KCN (No. 107); PBE0; formation enthalpy: -0.28 eV per atom [experimental value: KCN (Fm-3m): formation enthalpy = -113 kJ/mol (298 K)]